Calculated properties

When NiFe2Si2O8 (space group P2_1/c, no. 14) (element: Li) is calculated with r2SCAN+U, the calculated band gap after filling with lithium is 0.87 eV.